Simulation summary

Q: What does HSE give for Y on Al's site next to a vacancy of O in alpha-Al2O3 (R-3c) (charge +1, spin 1/2, about C1 symmetry, nucleus: Al with 5 O at 1.82 to 1.95 Å, with the most spin) (remark: the isotropic part lacks core polarization)?
A: The principal ²⁷Al hyperfine value (smallest in size) is 162 MHz, the principal ²⁷Al hyperfine value (middle in size) is 162 MHz and the principal ²⁷Al hyperfine value (largest in size) is 211 MHz.

Task: estimate the r²SCAN result for Ge substitution for Cu at the (112)[1-10] symmetric tilt GB in CuAl2 (θ phase) (most energetically favourable site, 1 impurity atom per 0.83 nm²).
Answer: shortest Ge-Cu distance from the solute 2.45 Å, shortest Ge-Al distance from the solute 2.56 Å, Bader charge of the Ge solute -1.50 e and Voronoi volume of the Ge solute 15.4 Å³

Task: estimate the ωB97M-V/SMD//B3LYP-D4 result for the aqueous cleavage of the Ge-Si bond of Ge(OH)-Si at a corner of a ten-atom cage cut from silicon and capped with H, as on a (111) face, with Si elsewhere (a cluster model of SiGe) by OH⁻ (plus 3 explicit H2O, etchant conc. 1 M, proceeding associatively) (remark: this method missed its lab check).
Answer: electronic energy of the reactant complex relative to the separated reactants -56.6 kJ/mol, electronic energy of the first transition state relative to the separated reactants (Ge-O forms) -9.8 kJ/mol, electronic energy of the first intermediate relative to the separated reactants (adduct) -15.2 kJ/mol, electronic energy of the second intermediate relative to the separated reactants (with the bond broken and a new group on the center) -0.1 kJ/mol, electronic energy of the third transition state relative to the separated reactants (H transfer) 46.2 kJ/mol and electronic energy of the product complex relative to the separated reactants -40.5 kJ/mol

Task: estimate the r²SCAN ΔSCF on r²SCAN+rVV10 geometries result for an O atom (bonded to C and Ge, and to Cu of the surface; O-C 1.43 Å, O-Ge 1.87 Å, O-surface Cu 2.04 Å) of intact adsorbed Ge(OMe)4 on clean Cu(111) (1.14 nm⁻² coverage) (remark: not checked against measurements; at best metastable, as a reacted form is lower).
Answer: core-level O 1s binding-energy shift (relative to O bonded to C and Ge in gaseous Ge(OMe)4, after adding the adsorbate-free surface's work function) -1.87 eV, initial-state part of the O 1s shift (relative to O bonded to C and Ge in gaseous Ge(OMe)4, after adding the adsorbate-free surface's work function) 0.79 eV and final-state (screening) part of the O 1s shift (relative to O bonded to C and Ge in gaseous Ge(OMe)4, after adding the adsorbate-free surface's work function) -2.66 eV

Q: What does RPBE on r²SCAN geometries give for Li diffusing by the vacancy mechanism in iridium(IV) oxide (P4_2/mnm, #136) (replacing iridium, with an iridium-site vacancy as its partner) (remark: the same calculation in r2SCAN missed its lab check; a structure wasn't relaxed in its final electronic state)?
A: The activation energy of diffusion at a fixed vacancy concentration is 3.74 eV.

Q: What does transition-state theory on r²SCAN+rVV10 give for the reaction O-H* + Si(OMe)4 + MeNH2 → O-Si(OMe)3* + MeOH + MeNH2 (first ligand exchange) on α-cristobalite SiO2(101) slab with 4.9 single Si–OH groups per square nanometer of surface (cell area 1.63 nm²) (remark: this method missed its lab check on barriers; the products lie above the transition state)?
A: The log10 of the rate constant of crossing the barrier in s⁻¹ (from the adsorbed state, 100 °C) is 6.7, the log10 of the rate constant of crossing the barrier in s⁻¹ (from the adsorbed state, 200 °C) is 7.7, the log10 of the rate constant of crossing the barrier in s⁻¹ (from the adsorbed state, 300 °C) is 8.4 and the log10 of the rate constant of crossing the barrier in s⁻¹ (from the adsorbed state, 400 °C) is 8.9.

Task: estimate the r²SCAN result for interstitial Mn in amorphous Al2O3 (ensemble mean over amorphous models, lowest-energy site in each) (remark: not checked against measurements; a learned potential made the glass).
Answer: transition level above valence band (+3/+2) 0.62 eV

Q: What does HSE give for interstitial Fe (Fe_i) diffusion in hafnium(IV) silicate (I4_1/amd, #141) (path: the lowest for long-range travel along one line, charge 0) (remark: the supercell may bias an open shell's anisotropy; not checked against measurements)?
A: The slope of the migration barrier with tensile biaxial strain in the (001) plane is -40 meV/%, the slope of the migration barrier with tensile strain under uniaxial stress along [100] (minimum over orientations) is -28 meV/% and the slope of the migration barrier with tensile strain under uniaxial stress along [100] (maximum over orientations) is -10 meV/%.